DFT results

We ran r²SCAN on Zr3AgN (Pm-3m) and found that its E$_f$ is -0.83 eV per atom.

We ran r²SCAN on Hf$_4$AlC$_2$N (P6$_3$/mmc) and found that its imaginary part of the interband dielectric function at 0.5 eV is 49, its imaginary part of the interband dielectric function at 0.75 eV is 25, its imaginary part of the interband dielectric function at 1 eV is 12, its imaginary part of the interband dielectric function at 1.25 eV is 12, its imaginary part of the interband dielectric function at 1.5 eV is 13 and its imaginary part of the interband dielectric function at 2 eV is 18.

We ran r²SCAN on IrB3 (P63/mmc) and found that its imaginary part of the interband dielectric function at 0.5 eV is 24, its imaginary part of the interband dielectric function at 0.75 eV is 13, its imaginary part of the interband dielectric function at 1 eV is 8.6, its imaginary part of the interband dielectric function at 1.25 eV is 6.9, its imaginary part of the interband dielectric function at 1.5 eV is 6.4 and its imaginary part of the interband dielectric function at 2 eV is 6.7.

We ran r²SCAN on SrCa4Sn15 (P4/mmm) and found that its theoretical band gap in the presence of spin-orbit coupling is 0.00 eV.